DFT results

the reaction Al(N(CH3)2)3* + ScBr3* → Al(N(CH3)2)3Br* + ScBr2* on Al/Sc-terminated Al3Sc(111) | rev-vdW-DF2 | scandium-bromine distance in the activated complex (bond being broken): 3.53 angstrom | Al-Br bond length in the transition state (forming bond): 2.71 angstrom | transition-state imaginary-mode wavenumber with immobile slab atoms, sign dropped: 41 cm-1 | net QTAIM charge on the adsorbate in the transition state: -0.96 e | ΔE$_{ZPE}$‡ for the forward reaction: 0.02 eV